Calculated properties

cobalt trifluoride (space group P3$_{1}$21) by r2SCAN+U => separation of the two highest valence bands in the VBM spin channel 0.00 eV
amorphous indium-selenium (12 at.% In and 88 at.% Se) by r2SCAN with HSE06's shift => calculated band gap energy by the Tauc method 1.446 eV
Cd$_{5}$Te$_{4}$Se (space group P3m1), electron transport by r2SCAN+SOC (remark: The undoped crystal's own electrons and holes change the coefficient by 10 μV/K or more up to 10¹⁸ per cm³ at 900 K, and the second set's often at heavier doping and lower temperature too. Those values hang on the gap, and on giving electrons and holes the same relaxation time. r2SCAN usually makes a gap too narrow. HSE06 gives these bands a gap of 0.89 eV) => maximum power factor divided by relaxation time at 300 K 1.1 ×10¹⁰ W/(m K² s), maximum power factor divided by relaxation time at 600 K 2.4 ×10¹⁰ W/(m K² s), maximum power factor divided by relaxation time at 900 K 3.6 ×10¹⁰ W/(m K² s)
Zr$_{0.8}$Dy$_{0.2}$O$_{1.9}$ on top of gallium nitride by r2SCAN with hybrid band edges (remark: a learned potential made the glass; this method failed a lab check: barrier for electrons; 4f levels left out) => conduction band offset E$_{c}$(Zr$_{0.8}$Dy$_{0.2}$O$_{1.9}$) − E$_{c}$(GaN) 1.168 eV
BaAgAuGeS$_{4}$ (space group C2) by r2SCAN+rVV10 => √⟨u²⟩ per Cartesian component for Ag at 298 K 0.165 Å, √⟨u²⟩ per Cartesian component for Ba at 298 K 0.125 Å, √⟨u²⟩ per Cartesian component for Au at 298 K 0.130 Å, √⟨u²⟩ per Cartesian component for Ge at 298 K 0.103 Å, √⟨u²⟩ per Cartesian component for S at 298 K 0.119 Å
C2/m Pt3Si(10-1) on Pbca ZnAs(010) by r2SCAN+rVV10 with HSE06 band edges (remark: this method failed a lab check: a barrier's change between two metals on one substrate) => n-type Schottky barrier 0.87 eV, p-type Schottky barrier 0.04 eV
Rb$_{2}$TlIrCl$_{6}$ (space group Pmmn), Mössbauer hyperfine parameters of 193Ir by r2SCAN+rVV10 => Mössbauer quadrupole splitting of iridium 0.06 mm/s, principal component of the electric field gradient at the iridium site 0.40 ×10²¹ V/m², iridium electric field gradient (EFG) asymmetry parameter 0.05
a-AlN, Te substitutional on Al (Te$_{Al}$) by HSE06 (remark: this method failed its lab check in oxides; a learned potential made the glass) => standard deviation over sites of the +3/+2 transition level above the valence band edge 0.41 eV, standard deviation over sites of the +3/+1 transition level above the valence band edge 0.26 eV
Na(NO$_{3}$)$_{2}$(O$_{2}$) (space group P-1) by r2SCAN+rVV10 shifted to the HSE06 gap => long-wavelength index of refraction 2.58
Sr$_{5}$P$_{3}$F (space group P6$_{3}$/mcm) by HSE06+SOC => intrinsic Seebeck coefficient at 900 K 491 uV/K
I4$_{1}$md tantalum phosphide (001)/Fm-3m hafnium dodecaboride (100) interface by r2SCAN+rVV10 (remark: the work of separation and contact potential missed their lab checks) => work of interfacial separation 3.15 J/m2, Φ(TaP) − Φ(HfB$_{12}$) -0.30 eV
ZnGe(PO$_{4}$)$_{2}$ (space group C2/m), calculated at 300 K by r2SCAN => 4ph percentage of the scattering rate of heat-carrying modes 22
KLiYF5 (space group P21/c), Gd on Y's site, in the growth that favours it most by r2SCAN with HSE06 band edges => formation energy (E$_{F}$ = E$_{g}$/2) 0.11 eV
Sc$_{8}$CoAu$_{2}$ (space group C2/m) by r2SCAN => abs(C$_{Q}$) for Au 269 MHz, max. NQR freq. (Au) 140 MHz
Sr2Ca3Mg2 (space group Cmmm) by r2SCAN => net magnetization 0.0 μB/atom
Y2Cu2Si (space group C2/c) by r2SCAN => principal component of the electric field gradient at the yttrium site 4.50 ×10²¹ V/m², yttrium electric field gradient (EFG) asymmetry parameter 0.77, principal component of the electric field gradient at the copper site 3.48 ×10²¹ V/m², copper electric field gradient (EFG) asymmetry parameter 0.06, abs(C$_{Q}$) for Cu 18.5 MHz, max. NQR freq. (Cu) 9.26 MHz